Calculated properties

hexagonal Sc3Pd2Ga4 (space group P-6); TPSS (remark: doubtful: it includes the strain energy of another functional's geometry); E_form -0.80 eV per atom
monoclinic FeNi3P2 (space group C2/c), neutral vacancy on the Ni sublattice (6-fold site), 24 atoms/cell; HSE06 hybrid DFT; near-Fermi-level density of states (DOS, window half-width ≈ 0.4 eV) 0.254 states/eV per atom
(010) monoclinic Ga2Al2NP3 surface (space group Cm), d_slab = 9.1 Å; HSE06 hybrid DFT; electron affinity (EA) 4.09 eV
(100) monoclinic Eu2CN2Cl2 surface (space group C2/m), d_slab = 9.4 Å; r2SCAN meta-GGA; computed energy gap 0.45 eV
(110) tetragonal ZrAg4 surface (space group I4/m), d_slab = 9.2 Å; r2SCAN meta-GGA; mean NN distance 2.889 angstrom; height difference between the highest and lowest nuclei in the film 8.336 angstrom; smallest interatomic separation 2.876 angstrom
monoclinic Na2SrThTe4 (space group P2/m), Te-site S (next to 3 Na, 1 Sr and 2 Th), site fraction 1/16; HSE06 hybrid DFT; computed width of the largest electronic gap close to EF 1.946 eV; computed E_gap (HOMO-LUMO) 1.946 eV
Ti3VAl2N2 (space group P3m1), (11-20) surface, 4.4 Å film; HSE06 hybrid DFT; near-Fermi-level density of states (DOS, window half-width ≈ 0.2 eV) 0.306 states/eV per atom
chromia (Cr2O3), (010) slab, thickness ≈ 8 Å, V substituted for the outermost Cr; DFT (PBEsol); near-Fermi-level density of states (DOS, window half-width ≈ 0.2 eV) 0.524 states/eV per atom; spin polarization near the Fermi level 56.28 %; maximum local spin moment 2.396 μ_B